(101) Ca3Cu2O4Cl2 surface [#139], 7.6 Å film / GGA-PBE / density of states within about 0.2 eV of the Fermi level 0.420 states/eV per atom
(11-20) TaWN2 surface [#156], 4.5 Å film / LDA / density of states within about 0.2 eV of the Fermi level 0.362 states/eV per atom
Y2Al3SnSi [#8] / GGA-PBEsol / density of states within about 0.2 eV of the Fermi level 0.300 states/eV per atom / shear modulus (Hill average) 54.99 GPa / Young's modulus (Hill average) 134.6 GPa
(010) Fe3CoPdNi surface [#38], 7.4 Å film / GGA-PBE / density of states within about 0.2 eV of the Fermi level 1.064 states/eV per atom / spin polarisation near the Fermi level -69.95 % / largest spin moment on one atom 2.987 μB
TaWGe2Si2 [C2/m], (100) surface, 12.3 Å film / GGA-PBE / density of states within about 0.2 eV of the Fermi level 0.561 states/eV per atom
hcp Y [P63/mmc] / GGA-PBE / density of states within about 0.2 eV of the Fermi level 1.937 states/eV per atom
Ag3In [#12] / GGA-PBE (remark: doubtful) / density of states within about 0.2 eV of the Fermi level 0.288 states/eV per atom
(100) RhNiAs surface [#129], 12.4 Å film / optB86b-vdW / density of states within about 0.2 eV of the Fermi level 0.445 states/eV per atom
(001) Al2Cu surface [#71], 4.1 Å film / r2SCAN+D3(BJ) / density of states within about 0.2 eV of the Fermi level 0.337 states/eV per atom
(11-20) Au2Ge2Te5 surface [#164], 6.3 Å film / GGA-PBE (remark: doubtful) / density of states within about 0.2 eV of the Fermi level 0.381 states/eV per atom
PtPdSi2 [Pmn21], (010) surface, 16.6 Å film / LDA / density of states within about 0.2 eV of the Fermi level 0.372 states/eV per atom
GeSiCSn [R3m] / LDA / density of states within about 0.2 eV of the Fermi level 0.048 states/eV per atom
(11-20) CoNiSi4 surface [#166], 5.7 Å film / GGA-PBE / density of states within about 0.2 eV of the Fermi level 0.585 states/eV per atom
cubic tantalum carbide / revPBE / density of states within about 0.2 eV of the Fermi level 0.321 states/eV per atom / mean Fermi velocity 9.461 10⁵ m/s
(001) FeB-type titanium monoboride surface, 9.1 Å film / PW91 / density of states within about 0.2 eV of the Fermi level 0.723 states/eV per atom
ZrSeTe [#156], nanosheet, 1 layer / LDA / density of states within about 0.2 eV of the Fermi level 0.247 states/eV per atom
(111) L12 Fe3Pt surface, 8.5 Å film / GGA-PBEsol / density of states within about 0.2 eV of the Fermi level 1.213 states/eV per atom / spin polarisation near the Fermi level -64.78 % / largest spin moment on one atom 2.768 μB
GeSe2 [P-3m1], sheet, 1 layer / PBE+D3(BJ) / density of states within about 0.2 eV of the Fermi level 0.298 states/eV per atom
(0001) RuCo2 surface [#164], 18.7 Å film / LDA / density of states within about 0.2 eV of the Fermi level 1.610 states/eV per atom / spin polarisation near the Fermi level -21.88 % / largest spin moment on one atom 1.431 μB
tetragonal rutile vanadium dioxide / GGA-PBEsol / density of states within about 0.2 eV of the Fermi level 0.517 states/eV per atom / spin polarisation near the Fermi level 91.14 % / largest spin moment on one atom 1.033 μB
Pd [Fm-3m], (001) surface, 5.9 Å film / GGA-PBE / density of states within about 0.2 eV of the Fermi level 2.293 states/eV per atom
(0001) RhPd2 surface [#164], 13.5 Å film / LDA / density of states within about 0.2 eV of the Fermi level 2.160 states/eV per atom
TiN (titanium nitride), (001) facet, 8.5 Å film / LDA (VWN) / density of states within about 0.2 eV of the Fermi level 0.537 states/eV per atom
(11-20) WC-type niobium nitride surface [#187], 7.3 Å film / GGA-PBEsol / density of states within about 0.2 eV of the Fermi level 0.575 states/eV per atom